Zn0.67Mg0.33O (wurtzite), La content 4.17% of cation sites, compensating cation vacancies 2.08% of cation sites (unstressed, disorder represented by a single Zn29Mg16La2O48 quasirandom cell) was studied in r2SCAN+rVV10, where its mean Bader charge on Zn atoms equals 1.27 e, its mean Bader charge on Mg atoms equals 1.74 e, its mean Bader charge on La atoms equals 2.07 e and its mean Bader charge on O atoms equals -1.43 e.
rocksalt-structured Zn0.67Mg0.33O with substitutional Sn (4.17% of cation sites) and charge-compensating cation vacancies (4.17% of cation sites) (unstressed, disorder represented by a single Zn28Mg16Sn2O48 quasirandom cell) was studied in r2SCAN+rVV10, where its mean Bader charge on Zn atoms equals 1.32 e, its mean Bader charge on Mg atoms equals 1.75 e, its mean Bader charge on Sn atoms equals 2.51 e and its mean Bader charge on O atoms equals -1.46 e.